Simulation summary

* LiOH(001) [P4/nmm] grown on BeTe(100) [F-43m]: r²SCAN+rVV10 with HSE06 band edges VBO (LiOH relative to BeTe) -3.79 eV, CBO (LiOH relative to BeTe) 0.0151 eV
* LiF(100) [Fm-3m] grown on AgCuS(010) [Cmcm]: r²SCAN+rVV10 with HSE06 band edges VBO (LiF relative to AgCuS) -3.56 eV, CBO (LiF relative to AgCuS) 7.16 eV
* NaCl(100) [Fm-3m] grown on CuCrO2(1-102) [R-3m]: r²SCAN+rVV10 with HSE06 band edges VBO (NaCl relative to CuCrO2) -2.65 eV, CBO (NaCl relative to CuCrO2) 0.777 eV
* AlN(10-10) [P63mc] grown on Mg4Ta2O9(0001) [P-3c1]: r²SCAN+rVV10 with HSE06 band edges VBO (AlN relative to Mg4Ta2O9) 1.95 eV, CBO (AlN relative to Mg4Ta2O9) 1.71 eV
* HfO2(11-1) [P21/c] grown on Ca4Sb2O(001) [I4/mmm]: r²SCAN+rVV10 with HSE06 band edges VBO (HfO2 relative to Ca4Sb2O) -4.27 eV, CBO (HfO2 relative to Ca4Sb2O) 0.0356 eV
* InNbO4(010) [P2/c] grown on ZnO(10-10) [P63mc]: r²SCAN+rVV10 with HSE06 band edges VBO (InNbO4 relative to ZnO) -1.02 eV, CBO (InNbO4 relative to ZnO) 1.32 eV
* CdS(110) [F-43m] grown on BaSrTi2O6(100) [I4mm] [perovskite (110)]: r²SCAN+rVV10 with HSE06 band edges VBO (CdS relative to BaSrTi2O6) 0.992 eV, CBO (CdS relative to BaSrTi2O6) -0.203 eV
* InAs(110) [F-43m] grown on Bi2Sn2O7(110) [Fd-3m]: r²SCAN+rVV10 with HSE06 band edges VBO (InAs relative to Bi2Sn2O7) 1.50 eV, CBO (InAs relative to Bi2Sn2O7) -1.71 eV
* SrO(100) [Fm-3m] grown on 4H SiC(11-20): r²SCAN+rVV10 with HSE06 band edges VBO (SrO relative to SiC) -3.70 eV, CBO (SrO relative to SiC) -2.07 eV
* Fm-3m KCl(110) on P21/c Ba2TiO4(10-1): r²SCAN+rVV10 with HSE06 band edges VBO (KCl relative to Ba2TiO4) -0.838 eV, CBO (KCl relative to Ba2TiO4) -0.00891 eV
* GaP(110) [F-43m] grown on ZnSe(110) [F-43m]: r²SCAN+rVV10 with HSE06 band edges VBO (GaP relative to ZnSe) 0.397 eV, CBO (GaP relative to ZnSe) 0.268 eV
* R3m GeTe(11-20) on R-3m Al4C3(0001): r²SCAN+rVV10 with HSE06 band edges VBO (GeTe relative to Al4C3) 0.725 eV, CBO (GeTe relative to Al4C3) -0.713 eV